[r²SCAN+D3(BJ)] CuO4Sn3 (P4mm, tetragonal), +0.8% biaxial strain in the (001) plane: lattice parameter along the a axis = 3.833 Å, lattice parameter c = 8.960 Å, volumetric mass density = 6.100 g/cm^3, mean nearest-neighbor separation = 2.123 Å, d_min(Sn–first shell) = 2.215 Å, maximum distance from Sn to its first-shell neighbors = 2.239 Å
[PBE+U] KLi6O6V (R-3m, rhombohedral): lattice parameter along the a axis = 8.131 Å, lattice parameter c = 7.114 Å